First-principles data

crystal & space group & functional & remark & result \\
\hline
NaUBr6 & C2, monoclinic & r2SCAN+U & - & volume 36.2 Å³ per atom \\
C10H16N2O8Pd & P1, triclinic & hybrid DFT (HSE06) & - & calculated band gap 4.57 eV \\
Y4InGe3 & Pmm2, orthorhombic & DFT (r2SCAN) & - & electrons per atom (filled shells, Y 4d) 2.1; band centre from the Fermi level (filled shells, Y 4d) -1.92 eV; electrons per atom (filled shells, In 5s) 1.1; band centre from the Fermi level (filled shells, In 5s) -5.81 eV; electrons per atom (filled shells, In 5p) 2.3; band centre from the Fermi level (filled shells, In 5p) -2.20 eV \\
AcCuZr2N4 & Cmcm, orthorhombic & DFT (r2SCAN) & - & hole mass (along c) 0.59 m_e; hole mass (along a) 0.69 m_e; hole mass (along b) 1.8 m_e \\
Ba2Al6O11 & Pnnm, orthorhombic & DFT (r2SCAN) & - & volume 12.5 Å³ per atom \\
YCuS2 & R-3m, rhombohedral & r2SCAN+rVV10 & - & distance to the next valence band 0.00 eV \\
YFe & Cmcm & DFT (r2SCAN) & - & states at the Fermi level per eV per atom of its element (Y 4d) 0.57; states at the Fermi level per eV per atom of its element (Fe 3d) 0.72 \\
La2Ir5B4 & Fmmm, orthorhombic & DFT (r2SCAN) & metallic, and in good metals electrons carry most of the heat & bulk over shear modulus 1.82; longitudinal sound speed 5.32 km/s; transverse sound speed 2.99 km/s; mean sound speed 3.33 km/s; Debye temperature 407 K; minimum lattice thermal conductivity 1.1 W/(m K) \\
K2TiSi3O9·H2O & P2_12_12_1, orthorhombic & r2SCAN shifted to the HSE06 gap & - & onset of direct absorption at 1 per μm 5.40 eV; calculated onset above band gap 0.03 eV; onset of direct absorption at 10 per μm 5.47 eV; direct absorption at 589 nm 0.00 per μm; efficiency of an ideal solar cell 0.5 μm thick by direct absorption 0.0 % \\
Ca2La3YTe6 & C2/m & r2SCAN+rVV10 & - & calculated band gap with spin-orbit coupling 0.00 eV \\
TiIr3Al2 & P4/mmm, tetragonal & DFT (r2SCAN) & - & permittivity at 633 nm (ε1) 6.1; permittivity at 633 nm (ε2) 16 \\
ErMoB4 & Pbam, orthorhombic & DFT (r2SCAN) & - & mean electron mass 0.54 electron masses \\
NaCa2PuF8 & I4/mmm & r2SCAN+U & - & nearest neighbours (Ca–F) 2.37 Å; nearest neighbours (Pu–F) 2.38 Å; nearest neighbours (Na–F) 2.43 Å \\
Rb2PtPo2 & Immm & r2SCAN shifted to the HSE06 gap + SOC & - & refractive index at long wavelengths 2.82; electronic permittivity 7.95; refractive index at 589 nm 3.36; birefringence at long wavelengths 1.058; birefringence at 589 nm 2.011; onset of direct absorption at 1 per μm 1.51 eV \\
BiSe2Br4 & P-1 & r2SCAN+rVV10 & - & nearest neighbours (Se–Se) 2.31 Å; nearest neighbours (Bi–Br) 2.78 Å \\
K2IrBr4Cl2 & C2/m & r2SCAN+rVV10 & - & largest spin moment within a sphere 0.51 μB \\
Mn3Ti3Se8 & R-3m & DFT (r2SCAN) & - & largest spin moment within a sphere 4.27 μB \\
Mg4TiRh5 & P4/mmm, tetragonal & DFT (r2SCAN) & - & mean Bader basin volume (Mg) 5.1 Å³; mean Bader basin volume (Ti) 9.1 Å³; mean Bader basin volume (Rh) 23.5 Å³ \\
Y5MgCu4 & P4/mmm & DFT (r2SCAN) & - & mean Bader basin volume (Y) 18.1 Å³; mean Bader basin volume (Mg) 29.1 Å³; mean Bader basin volume (Cu) 25.7 Å³ \\
Ca2Pd2Hg & Immm, orthorhombic & DFT (r2SCAN) & - & absorption of a small sphere in water (400 to 700 nm) 28 μm²/μm³; absorption of a small sphere in water (700 to 1350 nm) 8.7 μm²/μm³ \\
NpAl4 & Imma, orthorhombic & DFT (r2SCAN) & - & electrons per atom (filled shells, Np 6d) 3.1; band centre from the Fermi level (filled shells, Np 6d) -2.59 eV; electrons per atom (filled shells, Np 5f) 4.0; band centre from the Fermi level (filled shells, Np 5f) -1.05 eV; electrons per atom (filled shells, Al 3p) 1.9; band centre from the Fermi level (filled shells, Al 3p) -3.31 eV \\
ErCoIn5 & P4/mmm & DFT (r2SCAN) & - & shear modulus 40.1 GPa; Young's modulus 103 GPa; Poisson ratio 0.28; density 8.75 g/cm³; hydrostatic bulk modulus 78.6 GPa; universal anisotropy index 0.06 \\
C8H20Ga2O2 & P-1, triclinic & r2SCAN+rVV10 & - & hole mass (at 6° from b) 3.4 m_e; hole mass (at 9° from the normal to the bc plane) 12 m_e \\
La4Ni2Al5 & P2/m & DFT (r2SCAN) & - & elastic constant (C46) -0.2 GPa \\